r2SCAN meta-GGA predicts that interstitial F in amorphous InGaZnO4 (at a site where it rests at charge -1 as a fluoride ion, with F bonded to In at 2.10 Å, In at 2.23 Å, Fermi level at the conduction band minimum, against ½F2) (remark: a learned potential made the glass; not checked against measurements; one site in one model) has a ΔE_f (charge -1) of -3.23 eV.

r2SCAN+rVV10 gives the etch step (*O)3Hf(OH) + HCl(g) → (*O)3HfCl + H2O(g) (HCl replacing OH; Hf in place of the reacting Si atom) on α-cristobalite SiO2(101) surface with 4.9 single silanols/nm² (lateral cell size: 1.63 nm²) (remark: a lower adsorbed state, with the proton already passed, may exist) a ΔE_ZPE of adsorption into the pre-reaction state of 0.04 eV.